[r²SCAN+rVV10] shorted capacitor of wurtzite Al0.67Sc0.33N (0001) on Mo(110) and under Ti-ended TiN(111), 8 cation planes thick, ordered alloy with zigzag chains of the rarer cation, bcc Mo and rock-salt TiN strained to fit the film, abrupt single-domain model, polarized toward the top interface, at the interface that the polarization points toward (remark: not checked against measurements; the top electrode is strained by up to 5.6%): interplanar distance from the film's interfacial cation layer to the nearest electrode plane = 2.61 Å, buckling of the first electrode layer = 0.23 Å, area-normalized Bader charge of the adjacent half-electrode = 0.03 e/nm², mean QTAIM charge of the outermost N atoms in the film = -2.23 e, max. height of film N above the film's terminating cation layer = -0.51 Å
[r²SCAN+rVV10] polar o-phase (Pca21) Hf0.5Zr0.5O2(001) with RuAl(110) top and bottom contacts shorted together, 8 cation planes thick, ordered alloy, CsCl-type RuAl strained to fit the film, abrupt single-domain model, polarization counted from cubic fluorite, with 1/2 H added for each outermost cation at its top interface, polarized toward the top interface, at the interface that the polarization points toward (remark: not checked against measurements): interplanar distance from the film's interfacial cation layer to the nearest electrode plane = 2.51 Å, buckling of the first electrode layer = 0.49 Å, area-normalized Bader charge of the adjacent half-electrode = 1.07 e/nm², mean QTAIM charge of the outermost H atoms in the film = -0.46 e, mean QTAIM charge of the outermost O atoms in the film = -1.32 e, max. height of film H above the film's terminating cation layer = 1.22 Å
[r²SCAN+rVV10] (0001)-oriented wurtzite Zn0.67Mg0.33O between shorted (111)-oriented copper electrodes, 8 ML (cation planes), zigzag-chain ordered alloy, fcc Cu strained in-plane to the film, ideal abrupt interfaces, single domain, interface that P points into (remark: not checked against measurements): interplanar distance from the film's interfacial cation layer to the nearest electrode plane = 2.36 Å, buckling of the first electrode layer = 0.29 Å, area-normalized Bader charge of the adjacent half-electrode = -2.14 e/nm², mean QTAIM charge of the outermost O atoms in the film = -1.40 e, max. height of film O above the film's terminating cation layer = -0.64 Å
[r²SCAN+rVV10] metal-ferroelectric-metal stack of (111)-oriented Pca2_1 HfO2 and Cr(111) electrodes at zero bias, 6 cation planes thick, bcc Cr strained to fit the film, abrupt single-domain model, polarization counted from cubic fluorite, at the interface that the polarization points toward (remark: not checked against measurements; the electrode is strained by up to 5.6%): interplanar distance from the film's interfacial cation layer to the nearest electrode plane = 2.40 Å, buckling of the first electrode layer = 0.09 Å, area-normalized Bader charge of the adjacent half-electrode = 0.30 e/nm², mean QTAIM charge of the outermost O atoms in the film = -1.33 e, max. height of film O above the film's terminating cation layer = 1.03 Å
[r²SCAN+rVV10] shorted capacitor of polar (Pca21) Hf0.5Zr0.5O2 (001) on Ti-ended TiN(111) and under Mo(110), 8 cation planes thick, ordered alloy, rock-salt TiN and bcc Mo strained to fit the film, abrupt single-domain model, polarization counted from cubic fluorite, polarized away from the top interface, at the interface that the polarization points away from (remark: not checked against measurements; the film became distorted at an interface): interplanar distance from the film's interfacial cation layer to the nearest electrode plane = 2.75 Å, buckling of the first electrode layer = 0.29 Å, area-normalized Bader charge of the adjacent half-electrode = 2.87 e/nm², mean QTAIM charge of the outermost O atoms in the film = -1.25 e, max. height of film O above the film's terminating cation layer = 1.45 Å